Crystal; Symmetry; Theory; Result; experimental value
WBi₆O₁₂; R3̄, no. 148; HSE; "calculated minimum vertical gap between the valence and conduction bands 3.61 eV; calculated band gap with SOC 2.76 eV"; -
SrCu2GeS4; I-42m; HSE; "calculated minimum vertical gap between the valence and conduction bands 1.84 eV; calculated band gap with SOC 1.84 eV"; SrCu2GeS4 (trigonal): band gap = 2.8 eV
Be₂CdS₃; Fdd2, no. 43; HSE; calculated minimum vertical gap between the valence and conduction bands 3.97 eV; -
AlAgSeS; Cc, no. 9; r2SCANh; "calculated minimum vertical gap between the valence and conduction bands 2.77 eV; calculated band gap with SOC 2.75 eV; crystallographic density D_x 4.48 g/cm3; formation energy ΔE_cp relative to the most competing phases 4 meV per atom"; -